Calculated properties

Mn at the Σ3 (111)[1-10] symmetric tilt grain boundary (coherent twin) in fcc Ir, 1.3 solute atoms per nm² by PBEsol (remark: the same calculation in r2SCAN missed its lab check) => segregation energy at the most stable site, relative to the most stable site in bulk Ir (negative = bound) -0.10 eV
N diffusion along the coincidence interface of Ir(111) with two sheets of graphene, matched at 13:16 surface cells, rotated by 13.9°, graphene strained by -0.5% and -0.5% by rev-vdW-DF2 (remark: the same calculation in r2SCAN missed its lab check; an idealized interface) => segregation energy relative to the most stable site in bulk Ir (negative = favourable) -2.89 eV